Simulation summary

crystal	symmetry	method	ruthenium electric field gradient (V_zz) [×10²¹ V/m²]	asymmetry parameter η of the Ru EFG tensor	absolute value of the nuclear quadrupole coupling constant of ruthenium [MHz]	Ru NQR frequency ν_NQR (highest line) [MHz]
RuAg2BaBr8	P-1, no. 2	r2SCAN+rVV10	14.8	0.39	164	48.0